{"compound": "AgGaOS", "space_group": "P21/c", "system": "(001) surface, 5.8 Å film", "method": "HISS", "ionization energy [eV]": 7.1}
{"compound": "Mg4VO5", "space_group": "I4/m", "system": "(001) surface, 8.5 Å film", "method": "optB88-vdW", "remark": "not the ground state", "ionization energy [eV]": 1.6}
{"compound": "hexagonal YH3O3", "system": "(0001) slab, 7.0 Å thick layer", "method": "HSE12s", "ionization energy [eV]": 6.9}
{"compound": "CaOBr", "system": "freestanding sheet", "method": "hybrid DFT (HSE06)", "ionization energy [eV]": 8.3}
{"compound": "InGa2P3", "space_group": "C2", "system": "(100) surface, 11.8 Å film", "method": "DFT-PBEsol", "ionization energy [eV]": 5.2}
{"compound": "SrCaSb", "space_group": "I4/mmm, #139", "system": "(100) slab, 4.8 Å thick layer", "method": "r2SCAN+D3(BJ)+SOC", "ionization energy [eV]": 2.6}
{"compound": "ordered Hf0.25Zr0.25Ti0.5Se2", "system": "freestanding sheet", "method": "HSEsol", "ionization energy [eV]": 5.8}
{"compound": "Zr2Pt3Se10", "space_group": "C2/m", "system": "sheet, 2 layers", "method": "HSEsol+SOC", "ionization energy [eV]": 5.6}
{"compound": "Cu2GeSe2Te", "space_group": "Imm2, #44", "system": "(100) slab, 8.1 Å thick layer", "method": "DFT-PBEsol", "ionization energy [eV]": 4.7}
{"compound": "MnPd2O6", "space_group": "P-31m", "system": "sheet, 2 layers", "method": "OFR2", "ionization energy [eV]": 7.4}
{"compound": "Sb2S3", "system": "neutral vacant sulfur site (site 2 of 3) in a sheet, 30 atoms per supercell", "method": "hybrid DFT (HSE06)", "remark": "doubtful", "ionization energy [eV]": 5.0}
{"compound": "TlSe-type In0.5Ga0.5Te", "system": "(100) slab, 4.1 Å thick layer", "method": "DFT-PBEsol", "ionization energy [eV]": 5.0}
{"compound": "ordered Cd0.5Hg0.5Te", "system": "slab cut parallel to the (001) plane, ~12 Å thick, indexed on the ordered crystal's axes, outermost Te replaced by Se", "method": "optB86b-vdW", "ionization energy [eV]": 5.0}
{"compound": "In2AlAs3", "space_group": "C2, #5", "system": "(100) slab, 18.9 Å thick layer", "method": "r2SCAN+D3(BJ)", "ionization energy [eV]": 5.3}
{"compound": "ordered Ge0.75Si0.25C", "space_group": "Cm, #8", "system": "(010) slab, 13.0 Å thick layer", "method": "DFT (r2SCAN)", "ionization energy [eV]": 4.9}
{"compound": "Ga3NAsSb", "space_group": "Cm, #8", "system": "(010) slab, 5.7 Å thick layer", "method": "MGGAC", "ionization energy [eV]": 5.5}
{"compound": "Tl2SeI4", "space_group": "I4/mmm, #139", "system": "(101) slab, 5.9 Å thick layer", "method": "DFT (r2SCAN)", "ionization energy [eV]": 5.6}
{"compound": "Ag2GeSSe2", "space_group": "Cmc21", "system": "(010) surface, 7.1 Å film", "method": "DFT-PBEsol", "ionization energy [eV]": 5.5}
{"compound": "TlHgCl3", "space_group": "Pnma", "system": "(010) surface, 8.6 Å film", "method": "DFT-PBEsol", "ionization energy [eV]": 6.7}
{"compound": "MgCu2Se2", "space_group": "R-3m, #166", "system": "(11-20) slab, 3.9 Å thick layer", "method": "PBEsol+D3", "ionization energy [eV]": 5.1}
{"compound": "LaAuO", "space_group": "P4/nmm", "system": "(101) surface, 3.5 Å film", "method": "HSE12s", "ionization energy [eV]": 3.8}
{"compound": "ordered GeS0.5Te0.5", "space_group": "Pmc21, #26", "system": "freestanding sheet, 4 monolayers", "method": "rSCAN", "remark": "doubtful", "ionization energy [eV]": 4.1}
{"compound": "monoclinic Lu2O3", "space_group": "C2/m, #12", "system": "(100) slab, 4.5 Å thick layer", "method": "HISS", "ionization energy [eV]": 6.7}
{"compound": "WTiO4", "space_group": "Pmc21, #26", "system": "(110) slab, 3.6 Å thick layer", "method": "DFT (LDA)", "ionization energy [eV]": 5.1}
{"compound": "MgTe", "system": "slab cut parallel to the (010) plane, approximately 14 Å thick, with S on the outermost Te sites", "method": "hybrid DFT (HSE06)", "ionization energy [eV]": 5.9}
{"compound": "β-RbCrCl3", "space_group": "C2/m, #12", "system": "(100) slab, 12.0 Å thick layer", "method": "SOGGA", "remark": "not the ground state", "ionization energy [eV]": 3.4}
{"compound": "LiMnF4", "space_group": "P21/c, #14", "system": "(010) slab, 9.3 Å thick layer", "method": "DFT-PBEsol", "ionization energy [eV]": 6.7}
{"compound": "Sr2Bi2O2Se3", "space_group": "C2/m", "system": "(010) surface, 8.1 Å film", "method": "rev-vdW-DF2", "ionization energy [eV]": 4.6}
{"compound": "InGa4NAs4", "space_group": "Cm, #8", "system": "(010) slab, 3.9 Å thick layer", "method": "HISS+SOC", "ionization energy [eV]": 6.0}
{"compound": "BaSrSi", "space_group": "Pnma", "system": "(100) surface, 12.6 Å film", "method": "HISS+SOC", "ionization energy [eV]": 2.0}
{"compound": "SnPt2S2Se4", "space_group": "C2/m, #12", "system": "freestanding sheet, number of layers: 1", "method": "DFT (r2SCAN)", "ionization energy [eV]": 6.2}
{"compound": "KNaPdSe2", "space_group": "Cmc21, #36", "system": "(110) slab, 10.7 Å thick layer", "method": "DFT (r2SCAN)", "ionization energy [eV]": 3.7}